DFT results

formula	symmetry	system	method	remark	highest zone-center phonon [cm-1]
BHfSTi	R3m, rhombohedral	-	MACE-MPA-0 (machine-learned potential)	without LO-TO splitting	445
WCuAl	Fmmm	-	SevenNet-0 (machine-learned potential)	doubtful: it relaxed to a cell whose proportions differ from the given one's by over 8%; without LO-TO splitting	374
S<sub>2</sub>SnTe<sub>2</sub>Zr	P3m1, trigonal	-1.5% uniaxial strain along [11-20]	rVV10	without LO-TO splitting	286
PbCd4Se5	Imm2	-	PET-MAD-S 1.6 (machine-learned potential)	without LO-TO splitting	184